At the LDA level, TiZrMoSi6 (space group P2) (remark: doubtful: it includes the strain energy of another functional's geometry) shows a heat of formation of -0.60 eV/atom.
According to HSE06+D3(BJ), In4Sb2S3 (space group P-3m1) has a heat of formation of -0.34 eV/atom.
According to LDA, Ta2Si3Ge5 (space group R3m) (remark: doubtful: it includes the strain energy of another functional's geometry) has a heat of formation of 0.52 eV/atom.
According to RPA@r2SCAN, LiTcF6 (space group Fm-3m) has a heat of formation of -2.27 eV/atom.
At the PET-OMAD-S (machine-learned potential) level, TiIrAgCu (space group F-43m) shows a heat of formation of -0.18 eV/atom.
According to PET-MAD-S 1.6 (machine-learned potential), In3Ga3AlP7 (space group R3m) has a heat of formation of -0.45 eV/atom.
According to mBEEF, AgPdIn2Bi2 (space group F222) has a heat of formation of -0.12 eV/atom.
At the HSE06 level, AgCuIn2Bi2 (space group F222) (remark: doubtful: it relaxed to a cell whose proportions differ from the given one's by over 8%) shows a heat of formation of 0.06 eV/atom.
According to PET-MAD-S 1.6 (machine-learned potential), Li2MgSiSe4 (space group I-4) has a heat of formation of -1.14 eV/atom.
According to MACE-MPA-0 (machine-learned potential), Sn2AsSe (space group R-3m) has a heat of formation of -0.23 eV/atom.
At the PET-MAD-S 1.6 (machine-learned potential) level, Hf2TiRu3Al6 (space group Imm2) shows a heat of formation of -0.58 eV/atom.
According to rVV10, GeSc2SeTe3 (space group R3m) has a heat of formation of -0.94 eV/atom.
According to PBEsol, BaSr3Mg2As2P2 (space group Cm) has a heat of formation of -1.05 eV/atom.
According to BLYP, MnCo2Sn4 (space group R-3m) (remark: doubtful: it includes the strain energy of another functional's geometry) has a heat of formation of 0.39 eV/atom.
At the PBEsol level, Co3Rh (space group Pm-3m) shows a heat of formation of 0.07 eV/atom.
At the HSE06 level, K4Na4SOSe2 (space group I4mm) shows a heat of formation of -1.12 eV/atom.
According to PBEsol, Ba2Ca2AgAu3Bi4 (space group Cm) has a heat of formation of -0.72 eV/atom.
At the HSE06 level, BaLaHf2O6 (space group P4/mmm) shows a heat of formation of -3.30 eV/atom.
At the r2SCAN+rVV10 level, 1T-MnO2 (space group P-3m1) shows a heat of formation of -2.00 eV/atom. In experiments on MnO2 (pyrolusite, β, P42/mnm), the formation enthalpy is -520.03 kJ/mol.
At the HSE06 level, AgCu2AsS4 (space group Pmn21) shows a heat of formation of -0.27 eV/atom.
According to BEEF-vdW, RhSn2 (space group I4/mcm) has a heat of formation of -0.37 eV/atom.
At the PBEsol level, CuAu2NiIn (space group P3m1) shows a heat of formation of 0.14 eV/atom.
According to HSE06, KNa4CuO2Se (space group P4/mmm) has a heat of formation of -1.16 eV/atom.
At the SG4 level, LiAlCl4 (space group I-4) shows a heat of formation of -1.60 eV/atom.